First-principles data

Measurements on MgO (Fm-3m) find a transverse speed of sound of 6.04 km/s (isotropic average) and a Debye temperature of 950 K (from elastic constants, approximate value). Measurements on MgO (cubic, Fm-3m) find a Poisson's ratio of 0.18. Measurements on MgO (rock salt, Fm-3m) find a longitudinal speed of sound of 9.707 km/s (300 K, Hill average from single-crystal constants, ultrasonic pulse). At the DFT (PBEsol) level, B3 MgO shows a Poisson's ratio (Hill average) of 0.331, a longitudinal speed of sound in a polycrystal of 8.033 km/s, a transverse speed of sound in a polycrystal of 4.037 km/s and an elastic Debye temperature of 589.4 K.
At the DFT (PBEsol) level, SrHfF₆ (Fm-3m) shows a Poisson's ratio (Hill average) of 0.332.
According to DFT-LDA, zinc-blende MgSe (F-43m) (at 1.5 GPa) has a Poisson's ratio (Hill average) of 0.382, a longitudinal speed of sound in a polycrystal of 4.692 km/s, a transverse speed of sound in a polycrystal of 2.051 km/s and an elastic Debye temperature of 237.0 K.
According to DFT (PBEsol), Ba₂TiTaO₆ (Fm-3m) has a Poisson's ratio (Hill average) of 0.254, a longitudinal speed of sound in a polycrystal of 6.513 km/s, a transverse speed of sound in a polycrystal of 3.741 km/s and an elastic Debye temperature of 525.5 K.
According to DFT (PBEsol), Fr₄ClBr₃ (Pm-3m) has a Poisson's ratio (Hill average) of 0.312, a longitudinal speed of sound in a polycrystal of 1.991 km/s, a transverse speed of sound in a polycrystal of 1.040 km/s and an elastic Debye temperature of 95.30 K.
According to PET-OMat-S (machine-learned potential), Sr₈N₄Se (F-43m) has a Poisson's ratio (Hill average) of 0.063.
At the DFT (PBEsol) level, Pd₃In (Pmm2) shows a Poisson's ratio (Hill average) of 0.406, a longitudinal speed of sound in a polycrystal of 4.300 km/s, a transverse speed of sound in a polycrystal of 1.710 km/s and an elastic Debye temperature of 230.1 K.
At the PET-OMAD-S (machine-learned potential) level, PdIn₂ (Fm-3m) shows a Poisson's ratio (Hill average) of 0.386, a longitudinal speed of sound in a polycrystal of 3.539 km/s, a transverse speed of sound in a polycrystal of 1.526 km/s and an elastic Debye temperature of 184.8 K.
According to DFT (PBEsol), LaYPdCu (Amm2) has a Poisson's ratio (Hill average) of 0.369, a longitudinal speed of sound in a polycrystal of 3.702 km/s, a transverse speed of sound in a polycrystal of 1.686 km/s and an elastic Debye temperature of 199.5 K.
According to DFT (PBEsol), Y₂ZnSb (Amm2) has a Poisson's ratio (Hill average) of 0.250, a longitudinal speed of sound in a polycrystal of 4.624 km/s, a transverse speed of sound in a polycrystal of 2.669 km/s and an elastic Debye temperature of 303.7 K.
According to HSE06 hybrid DFT, Sc₃ZnO (Pm-3m) has a Poisson's ratio (Hill average) of 0.186, a longitudinal speed of sound in a polycrystal of 7.113 km/s, a transverse speed of sound in a polycrystal of 4.415 km/s and an elastic Debye temperature of 569.2 K.
According to HISS, YTiAl₄ (F-43m) has a Poisson's ratio (Hill average) of 0.204, a longitudinal speed of sound in a polycrystal of 7.358 km/s, a transverse speed of sound in a polycrystal of 4.486 km/s and an elastic Debye temperature of 563.9 K.
At the DFT (PBEsol) level, Cd₃GeN (Pm-3m) shows a Poisson's ratio (Hill average) of 0.431, a longitudinal speed of sound in a polycrystal of 3.595 km/s, a transverse speed of sound in a polycrystal of 1.249 km/s and an elastic Debye temperature of 159.9 K.
At the DFT (PBEsol) level, LaY₂In (Pmm2) shows a Poisson's ratio (Hill average) of 0.283, a longitudinal speed of sound in a polycrystal of 3.481 km/s, a transverse speed of sound in a polycrystal of 1.914 km/s and an elastic Debye temperature of 206.3 K.
At the DFT (PBEsol) level, RuNi₃Al₄ (Im-3m) shows a Poisson's ratio (Hill average) of 0.318, a longitudinal speed of sound in a polycrystal of 6.607 km/s, a transverse speed of sound in a polycrystal of 3.412 km/s and an elastic Debye temperature of 495.0 K.
At the DFT (PBEsol) level, SrYAl₄ (F-43m) shows a Poisson's ratio (Hill average) of 0.198, a longitudinal speed of sound in a polycrystal of 6.017 km/s, a transverse speed of sound in a polycrystal of 3.693 km/s and an elastic Debye temperature of 438.6 K.